With r2SCAN with spin-orbit coupling, ΔSCF scaled to measurement, we obtain for monoclinic CaAl₂O₄ (monocalcium aluminate) [P2₁/m, No. 11] an E_abs(Bi³⁺, A band) of 4.10 eV and a photon energy of Bi³⁺ luminescence of 3.32 eV.

Calculations on lime (calcium oxide) with r2SCAN with spin-orbit coupling, ΔSCF scaled to measurement yield an E_abs(Bi³⁺, A band) of 3.57 eV and a photon energy of Bi³⁺ luminescence of 3.30 eV.